First-principles data

Formula	Symmetry	System	Method	Remark	Result
wurtzite GaN	-	As_Ga center, charge +1, spin 1/2, about C3v symmetry, nucleus: N with 4 Ga at 1.93 to 1.95 Å, 3.05 Å from the atom with the most spin, mean of 3 alike	HSE	this charge is never the stable one	¹⁴N HFC principal value Aii (lowest in magnitude) 4.43 MHz; intermediate-magnitude principal value of the ¹⁴N hyperfine tensor 4.45 MHz; largest-magnitude principal value of the ¹⁴N hyperfine tensor 6.29 MHz; core-polarization contribution to the ¹⁴N isotropic hyperfine coupling constant -0.47 MHz
a free-standing (101) film of 6 cation layers cut from tetragonal (P42/nmc) ZrO2	-	indexed on a 3.6 × 3.6 × 5.2 Å cell, bare, doped with 2 La for Zr and 1 O vacancy per 45 Å² cell, dopants in the second cation layer	r2SCAN+rVV10	not checked against measurements; the doped film is only metastable	average effective coordination number of La 7.7; mean La–ligand bond length 2.428 Å; average q_Bader(La) 2.15 e; minimum La–La separation 3.59 Å; minimum distance between La and the oxygen vacancy 4.02 Å; average change in the vectors between bonded atoms far from any dopant 0.04 Å
amorphous InGaZnO4 with a low mass density of 4.75 g cm⁻³	-	O atom (bonded to 1 In, 1 Ga and 1 Zn; to 2 In, 1 Ga and 1 Zn without the defect; 2.78 Å from the defect) at interstitial H (charge -1; as a hydroxyl; nearest metals Zn at 2.4 Å, In at 2.5 Å, Zn at 2.5 Å, Zn at 2.9 Å and Ga at 3.1 Å)	LAK on r2SCAN geometries	such values missed their lab check; a learned potential made the glass; metals trap two of the electrons, and in HSE06 such forms are almost never as stable as charge +1	NQCC C_Q for ¹⁷O -5.06 MHz
second transition structure along the aqueous pathway for H3O⁺-assisted Si–O scission by HF in SiO2 modeled as a SiF3-OSiH3 cluster	-	3 further explicit waters, etchant at 1 mol/L, its parts already together, associative path; at this point: H transfer	ωB97M-V/SMD//B3LYP-D4	-	WBI(Si–O_leaving) 0.49; IAO atomic charge at the Si centre 2.08 e; IAO partial charge of the leaving oxygen atom -0.90 e
Cu(100) with 1/4 ML of substitutional Si in the topmost layer	-	-	r2SCAN+rVV10	the added element's arrangement is assumed	mean d-band energy of surface-layer Cu relative to the Fermi energy -2.78 eV
AlBr_ads → Al_ads + Br_ads on the (110) surface of molybdenum	-	-	harmonic transition-state theory on optB88-vdW//rev-vdW-DF2	the same calculation in rev-vdW-DF2 missed its lab check on barriers; an earlier saddle may be higher; the saddle is mainly another motion than the bond's breaking	lg(k_fwd/s⁻¹) at 200 °C 11.4; lg(k_fwd/s⁻¹) at 300 °C 11.5; lg(k_fwd/s⁻¹) at 400 °C 11.6; log10 of the reverse rate constant in s⁻¹ at 300 °C, per site at unit coverages 7.7; log10 γ at 300 °C, γ = reaction probability per gas-surface collision 0.0
Mo/o-Hf0.5Zr0.5O2/Mo stack in short circuit ((001)-oriented Pca2_1 film, (110)-oriented metal)	-	8 cation planes thick, ordered alloy, bcc Mo strained to fit the film, abrupt single-domain model, polarization counted from cubic fluorite, with W in place of all the outermost cations and 1 O added for each outermost cation at its top interface, at the top electrode	TASK on r2SCAN+rVV10 geometries	the same calculation in r2SCAN+rVV10 missed its lab check; includes any change in the interface's bonding	Φn(P away from electrode) − Φn(P toward electrode) 0.86 eV
CuAl2	I4/mcm	dissolved Co, rich limits set by the pure elements or spontaneous vacancies, ignoring other compounds	r²SCAN	this method missed its lab check; this route is in doubt	activation energy for Al-vacancy-mediated diffusion at equilibrium under Cu-rich conditions, referenced to the most stable site 2.86 eV; Al-rich equilibrium activation enthalpy of diffusion via V_Al, with its most stable site as the zero of energy 3.82 eV
gas-phase dissociative ionization e⁻ + ZnEt(SiMe3) → ZnEt⁺ + SiMe3 + 2 e⁻	-	-	ωB97M-V//ωB97X-D3(BJ)	not checked against measurements	thermodynamic threshold energy at 0 K 9.88 eV
dissociative ionization of gaseous SnH2Br2 into SnHBr2 + H⁺ + 2 e⁻ by electron impact	-	-	CCSD(T)//ωB97X-D3(BJ)	not checked against measurements	thermodynamic threshold energy at 0 K 16.62 eV
w-AlN	-	Bi on the Al site	HSE	-	distance between Bi and its nearest neighbor N in the +2 charge state 2.06 Å; off-center displacement of Bi (charge state +2) 0.01 Å; distance between Bi and its nearest neighbor N in the +1 charge state 2.16 Å; off-center displacement of Bi (charge state +1) 0.01 Å; distance between Bi and its nearest neighbor N in the 0 charge state 2.22 Å; off-center displacement of Bi (charge state 0) 0.07 Å
gaseous CuCl(PF3)	-	name: chloro(trifluorophosphine)copper	ωB97M-V//ωB97X-D3(BJ)	not checked against measurements	vertical ionisation energy (VIE) 10.09 eV; vertical electron affinity (VEA) 0.16 eV; EA_ad 0.96 eV; vertical detachment energy (VDE) of the anion 3.66 eV
amorphous oxide with a metal composition of In:Ga:Zn = 2:1:2	-	Ga atom (bonded to 4 O at 1.82 to 1.87 Å), defect-free, quenched sample 2	HSE06 on r2SCAN geometries	such values missed their lab check; a learned potential made the glass	⁷¹Ga quadrupolar coupling constant C_Q 10.4 MHz
chlorine-covered germanium (001) 2×1 surface	-	neutral P atom on Ge's site, 1.28 nm² cell	RPBE//r2SCAN+rVV10	r2SCAN+rVV10 missed its lab check	segregation energy from layer 9 to layer 6, negative if favorable -0.11 eV; segregation energy from the ninth atomic layer to the top atomic layer, with that site's Cl gone to the gas as ½ Cl2 (negative if favourable) 0.39 eV
amorphous MgAl2O4 network	-	reaction Al-O + H2O → Al-OH + H-O of one molecule with one Al-O bond, at one 1.84 Å bond picked for a low transition state, with the attacked Al bonded to 5 O, and the leaving O to 2 Al and 1 Mg at angles of 94° and 141° to the bond	rev-vdW-DF2 on r2SCAN+rVV10 geometries	barely checked against measurements; a learned potential made the glass; other bonds change too; probably about 0.2 eV too low, to judge by coupled cluster on molecules; the search is unsure in glasses with a metal; includes the molecule's move from another atom, where it may react more easily; leaves out any barrier to the bond's final parting	activation energy relative to the molecule's lowest-energy state next to the bond 0.61 eV
formation of RhH(NH2)Cl3 from RhCl3 and NH3 by gas-phase oxidative addition	-	-	r2SCAN-D4//ωB97X-D3(BJ)	the same calculation in ωB97M-V missed its lab check on transition metals' reaction enthalpies; a ground state's spin is unsure; a species has a lower, rearranged form	ΔH_rxn at 298 K -29.9 kJ mol⁻¹